Computed values

V migration by the interstitial mechanism in Mo2N [I41/amd] was studied in PBEsol on r²SCAN geometries (remark: not checked against measurements; the host's order may not be its lowest; the perfect host can distort, which makes this less sure; too small to resolve in some methods), where its E_m along [010] equals -0.10 eV and its migration energy for three-dimensional diffusion equals 0.30 eV.
La diffusion by exchange with a vacancy in RuSi [Pm-3m, no. 221] (on Si's site, paired with a vacancy of Si) was studied in PBEsol on r²SCAN geometries (remark: not checked against measurements; activation energies built on it missed their lab check), where its migration energy for three-dimensional diffusion equals 1.64 eV and its peak energy of the highest impurity–vacancy exchange step, measured from the most strongly bound impurity–vacancy pair equals 0.94 eV.
Within HSE06, Be migration by the interstitial mechanism in cubic Y2O3 [Ia-3] (path: the lowest for long-range travel, charge +2) (remark: not checked against measurements) is found to have an E_mig of 2.12 eV.
Ge migration by the interstitial mechanism in cubic Sc2O3 [Ia-3] (path: the lowest for long-range travel, charge +4) was studied in r²SCAN (remark: not checked against measurements), where its E_mig equals 1.78 eV, its pressure derivative of the migration barrier, dE_m/dP equals 5.9 Å³, its biaxial strain sensitivity of the activation energy for migration, (001) plane, tension positive, signed minimum over orientations equals -267 meV/%, its highest slope of migration energy vs. tensile biaxial strain in the (001) plane among hop orientations equals 51 meV/%, its min. dE_m/dε over orientations (uniaxial stress ∥ [110], tensile ε > 0) equals -187 meV/% and its maximum strain derivative of the migration barrier over orientations, uniaxial stress along [110] (tensile strain positive) equals 99 meV/%.
Within DD-PBE0, diffusion of the pair of substitutional As and a vacancy on Si sites along the Σ19 (331)[1-10] symmetric tilt grain boundary in diamond-cubic Si (charge 0) (remark: not checked against measurements) is found to have an activation energy for migration along [11-6] of 2.17 eV.
Ge diffusion by exchange with a vacancy in TaN [P-62m, no. 189] (on Ta's site, paired with a vacancy of Ta) was studied in RPBE on r²SCAN geometries (remark: not checked against measurements; a structure wasn't relaxed in its final electronic state; activation energies built on it missed their lab check), where its E_m along [001] equals 3.72 eV, its upper bound on E_m for in-plane migration in (001) equals 4.85 eV, its upper bound on the migration barrier for three-dimensional diffusion equals 5.34 eV and its peak energy of the highest impurity–vacancy exchange step, measured from the most strongly bound impurity–vacancy pair equals 1.09 eV.
Hf diffusing interstitially in c-BN (path: the lowest for long-range travel, charge +2) was studied in r²SCAN (remark: not checked against measurements), where its E_mig equals 3.88 eV, its pressure derivative of the migration barrier, dE_m/dP equals -0.9 Å³, its biaxial strain sensitivity of the activation energy for migration, (001) plane, tension positive, signed minimum over orientations equals -78 meV/%, its highest slope of migration energy vs. tensile biaxial strain in the (001) plane among hop orientations equals 105 meV/%, its min. dE_m/dε over orientations (uniaxial stress ∥ [110], tensile ε > 0) equals -163 meV/% and its maximum strain derivative of the migration barrier over orientations, uniaxial stress along [110] (tensile strain positive) equals 84 meV/%.
Pt migration by the vacancy mechanism in NiSi2 [Fm-3m] (on Si's site, paired with a vacancy of Si) was studied in r²SCAN (remark: not checked against measurements; a lower, disordered structure isn't counted; an upper bound; activation energies built on it missed their lab check), where its migration energy for three-dimensional diffusion equals 1.91 eV and its peak energy of the highest impurity–vacancy exchange step, measured from the most strongly bound impurity–vacancy pair equals 1.28 eV.
Within RPBE on r²SCAN geometries, Sn diffusing interstitially in MoP [P-6m2, no. 187] (remark: not checked against measurements) is found to have a migration energy in the (001) plane of 3.18 eV, a migration energy for three-dimensional diffusion of 3.25 eV, a highest saddle-point energy along the Sn diffusion path relative to bulk Sn of 10.47 eV, an energy cost of the true interstitial over the most stable form, where it replaces a host atom on its site of 2.79 eV and a diffusion barrier between interstitial sites, excluding paths that rest on a host atom's site of 0.46 eV.
Y diffusion by exchange with a vacancy in Al3Ni2 [P-3m1, no. 164] (on Ni's site, paired with a vacancy of Ni) was studied in PBEsol on r²SCAN geometries (remark: not checked against measurements; activation energies built on it missed their lab check), where its migration energy in the (001) plane equals 3.08 eV, its upper bound on the migration barrier for three-dimensional diffusion equals 3.24 eV and its peak energy of the highest impurity–vacancy exchange step, measured from the most strongly bound impurity–vacancy pair equals 3.08 eV.
Within PBEsol on r²SCAN geometries, Ni diffusion by exchange with a vacancy in TiSi [Pnma, no. 62] (on Si's site, paired with a vacancy of Si, axes b < c < a) (remark: not checked against measurements; an upper bound; activation energies built on it missed their lab check) is found to have an E_m along [010] of 2.78 eV, an upper bound on the migration barrier for three-dimensional diffusion of 2.87 eV and a peak energy of the highest impurity–vacancy exchange step, measured from the most strongly bound impurity–vacancy pair of 1.19 eV.
Within optB86b-vdW on r²SCAN geometries, Os diffusion by exchange with a vacancy in TiN [Fm-3m, no. 225] (on N's site, paired with a vacancy of N) (remark: not checked against measurements; activation energies built on it missed their lab check) is found to have a migration energy for three-dimensional diffusion of 2.54 eV and a peak energy of the highest impurity–vacancy exchange step, measured from the most strongly bound impurity–vacancy pair of 0.61 eV.
Within optB86b-vdW on r²SCAN geometries, Ca diffusion by exchange with a vacancy in NbN [P-6m2, no. 187] (on Nb's site, paired with a vacancy of Nb) (remark: not checked against measurements; a structure wasn't relaxed in its final electronic state; activation energies built on it missed their lab check) is found to have a migration energy in the (001) plane of 3.07 eV, an upper bound on the migration barrier for three-dimensional diffusion of 3.47 eV and a peak energy of the highest impurity–vacancy exchange step, measured from the most strongly bound impurity–vacancy pair of 1.07 eV.
Within r²SCAN, diffusion of the pair of substitutional W and a vacancy on Al sites along the Σ5 (310)[001] symmetric tilt grain boundary in L12 Al3Sc (remark: not checked against measurements) is found to have an activation energy for migration along [001] of 3.05 eV, an activation energy for migration along [1-30] of 4.43 eV, a migration barrier along the easiest direction, referenced to bulk of 0.72 eV and a migration barrier in the easiest direction minus the bulk's, plus the segregation energy of -1.86 eV.
Zr diffusion by exchange with a vacancy in AlRu [Pm-3m, no. 221] (starting from Zr on Ru's site and a vacancy of Ru, whose lowest pair has Zr moved to Al's site) was studied in RPBE on r²SCAN geometries (remark: not checked against measurements; an upper bound; activation energies built on it missed their lab check), where its migration energy for three-dimensional diffusion equals 2.32 eV and its peak energy of the highest impurity–vacancy exchange step, measured from the most strongly bound impurity–vacancy pair equals 1.47 eV.
Co diffusion by exchange with a vacancy in ZrC [Fm-3m, no. 225] (on C's site, paired with a vacancy of C) was studied in HSE06 on r²SCAN geometries (remark: not checked against measurements; a hybrid on so coarse a k-mesh is unreliable in a metal; activation energies built on it missed their lab check), where its migration energy for three-dimensional diffusion equals 2.83 eV.